Computed values

When an O atom (bonded to 3 In at 2.11 to 2.17 Å) in amorphous oxide with a metal composition of In:Ga:Zn = 10:1:1 (quenched structure 7, no defects) is calculated with r2SCAN (remark: such values missed their lab check; a learned potential made the glass; the sign means little, as η is near 1), the quadrupole coupling C_Q of ¹⁷O is 2.02 MHz and the field-gradient asymmetry η is 0.97.